First-principles data

CrB-type YGe (Cmcm), r2SCAN structure, axes c < a < b by PBEsol => ballistic conductance per area (across the (001) plane) 0.688 ×10¹⁵ S/m², ballistic conductance per area (across the (100) plane) 0.180 ×10¹⁵ S/m², ballistic conductance per area (across the (010) plane) 0.283 ×10¹⁵ S/m², ballistic conductance per area (across the (110) plane) 0.202 ×10¹⁵ S/m², ballistic conductance per area (across the (101) plane) 0.518 ×10¹⁵ S/m², ballistic conductance per area (across the (011) plane) 0.649 ×10¹⁵ S/m²
hydroxylated monoclinic HfO2(-111), with 2.3 terminal OH and 2.3 bridging OH per nm², C atom (bonded to 2 H, C and S) of intact adsorbed EtSH, coverage 0.76 per nm² by PBEsol ΔSCF on r2SCAN+rVV10 geometries (remark: not checked against measurements) => core-level C 1s binding-energy shift (relative to C bonded to 2 H, C and S in gaseous EtSH) -1.17 eV